Simulation summary

CaVO$_3$ [Cmcm, orthorhombic] / PBEsol / calculated band gap E$_g$: 0.84 eV